First-principles data

compound; symmetry; case; method; remark; result
alpha-quartz silicon dioxide; -; Ga_Si-Na_i pair; HSE06; shallow levels aren't counted; highest thermodynamically stable charge state 1 e
wurtzite gallium(III) nitride; -; v_Ga-H_i pair; HSE06; shallow levels aren't counted; "highest thermodynamically stable charge state 1 e; most negative stable charge state -2 e"
monoclinic hafnium dioxide; -; C_O-Ti_Hf pair; HSE06; "C_O–Ti_Hf(+6) may not be converged; shallow levels aren't counted"; highest thermodynamically stable charge state 6 e
4H-carborundum; P63mc, hexagonal; B_Si-F_i pair; HSE06; "B_Si–F_i can rearrange into a lower defect; shallow levels aren't counted"; "highest thermodynamically stable charge state 0 e; most negative stable charge state -2 e"
monoclinic ordered Hf0.5Zr0.5O2; Pc, monoclinic; Al_Zr-Sr_Hf pair, an ordered alloy; HSE06; "the host may rearrange around Al_Zr–Sr_Hf(0); shallow levels aren't counted"; highest thermodynamically stable charge state 0 e
alpha-Al2O3; R-3c; C on Al's site next to C on Al's site; HSE06; shallow levels aren't counted; highest thermodynamically stable charge state 4 e
α-calcium difluoride; -; O_F-Y_Ca pair; HSE06; "the host may rearrange around O_F–Y_Ca(+2); shallow levels aren't counted"; highest thermodynamically stable charge state 2 e
β-gallia; C2/m, monoclinic; Si_Ga-H_i pair; HSE06; shallow levels aren't counted; "highest thermodynamically stable charge state 2 e; most negative stable charge state 0 e"
wurtzite AlN; P63mc; Ga on Al's site next to a vacancy of Al; HSE06; "Ga_Al–v_Al can rearrange into a lower defect; shallow levels aren't counted"; "highest thermodynamically stable charge state 1 e; most negative stable charge state -3 e"
cubic boron nitride; -; Mg_B-H_i pair; HSE06; shallow levels aren't counted; "highest thermodynamically stable charge state 1 e; most negative stable charge state -2 e"
diamond cubic Si; Fd-3m; As on Si's site next to Sb on Si's site; HSE06; shallow levels aren't counted; "highest thermodynamically stable charge state 2 e; most negative stable charge state 0 e"
zinc-blende ZnSe; F-43m, cubic; In_Zn-v_Zn pair; HSE06; "the host may rearrange around In_Zn–v_Zn(+1); shallow levels aren't counted"; highest thermodynamically stable charge state 1 e
c-indium sesquioxide; -; Si_In-Si_In pair; HSE06; shallow levels aren't counted; "highest thermodynamically stable charge state 3 e; most negative stable charge state 2 e"